Calculated properties

ordered Cs₁.₅K₀.₅Ag₂TiTe₄ (#38) by DFT-HSE06 (remark: doubtful: it includes the strain energy of another functional's geometry) => energy of mixing from Cs2Ag2TiTe4 and K2Ag2TiTe4 in the P42/mcm structure 1.412 meV/atom